DFT results

At the PET-MAD-S 1.6 (machine-learned potential) level, orthorhombic Sn$_2$Cu$_{12}$SiGe (Fmm2, no. 42) shows an energy of formation of 0.01 eV per atom. According to PET-MAD-S 1.6 (machine-learned potential), a sheet of Sc3SbAs2Se3Te6 has an energy of formation of -0.80 eV per atom.